At the GGA-PBEsol level, PtAg$_{3}$ in #221 (ε$_{biax}$ = +1% in the (111) plane) shows a N(E) within ~0.2 eV of E$_{F}$ of 0.328 states/eV per atom, a ⟨v$_{F}$⟩ of 8.560 10⁵ m/s, a strain energy E$_{s}$ of 2.112 meV/atom and an avg. in-plane stress (+ = tension) of 2.196 GPa.
At the AM05+SOC level, NbWS3Te in P3m1 shows a N(E) within ~0.2 eV of E$_{F}$ of 0.547 states/eV per atom.